DFT results

When Sc3Co2Zn9 in Immm is calculated with DFT (r2SCAN), the N_3d(E_F) of Sc in states/(eV·Sc atom) is 1.03, the N_3d(E_F) of Co in states/(eV·Co atom) is 0.88 and the N_3d(E_F) of Zn in states/(eV·Zn atom) is 0.013.
When GdMo2Al4 in I4/mmm, tetragonal is calculated with DFT (r2SCAN), the N_5d(E_F) of Gd in states/(eV·Gd atom) is 0.48, the N_4f(E_F) of Gd in states/(eV·Gd atom) is 0.018, the N_4d(E_F) of Mo in states/(eV·Mo atom) is 1.06 and the N_3p(E_F) of Al in states/(eV·Al atom) is 0.13.
We ran DFT (r2SCAN) on MgNiIr2 in C2/m and found that its N_3d(E_F) of Ni in states/(eV·Ni atom) is 0.99 and its N_5d(E_F) of Ir in states/(eV·Ir atom) is 1.02.
When Sr2Pd4Ga3Si in P-4m2 is calculated with DFT (r2SCAN), the N_4d(E_F) of Sr in states/(eV·Sr atom) is 0.42, the N_4d(E_F) of Pd in states/(eV·Pd atom) is 0.24, the N_4s(E_F) of Ga in states/(eV·Ga atom) is 0.075, the N_4p(E_F) of Ga in states/(eV·Ga atom) is 0.51 and the N_3p(E_F) of Si in states/(eV·Si atom) is 0.60.